Simulation summary

| Crystal | Symmetry | Functional | Reflectivity at 450 nm [%] | Reflectivity at 550 nm [%] | Reflectivity at 633 nm [%] | Reflectivity at 650 nm [%] |
|---|---|---|---|---|---|---|
| Cu$_{3}$Pt$_{4}$ | C2/m, #12 | r²SCAN | 64 | 68 | 71 | 72 |
| CaHg$_{2}$ | P6/mmm, #191 | r²SCAN | 53 | 56 | 75 | 76 |
| Co$_{2}$MoNb$_{3}$ | Fmm2, #42 | r²SCAN | 59 | 61 | 65 | 65 |
| MoN$_{4}$Ti$_{4}$ | I4/m, #87 | r²SCAN | 59 | 62 | 62 | 61 |
| AgIn$_{3}$Sn$_{4}$Sr$_{2}$ | P$\bar{4}$m2, #115 | r²SCAN | 61 | 57 | 60 | 59 |
| InIr$_{2}$Mg$_{8}$ | C2/m, #12 | r²SCAN | 66 | 65 | 69 | 69 |
| Ir$_{2}$PtV | P4/mmm, #123 | r²SCAN | 68 | 67 | 66 | 65 |
| CuPt$_{4}$Sb$_{3}$Sr$_{2}$ | P$\bar{4}$m2, #115 | r²SCAN | 49 | 47 | 51 | 51 |
| CuNiTa | P$\bar{6}$m2, #187 | r²SCAN | 59 | 59 | 56 | 56 |
| Ag$_{4}$Ho$_{3}$Sn$_{4}$ | Immm, #71 | r²SCAN | 51 | 48 | 48 | 49 |
| InRh$_{2}$Sc$_{2}$ | Immm, #71 | r²SCAN | 48 | 50 | 44 | 43 |
| Ga$_{6}$LaSc | P4/mmm, #123 | r²SCAN | 70 | 72 | 71 | 71 |